Simulation summary

- orthorhombic SrCaMgAs2 (No. 36): r²SCAN+rVV10 calculated band gap 1.27 eV
- orthorhombic Bi3TeO7 (No. 20): DFT (r2SCAN) calculated band gap 0.00 eV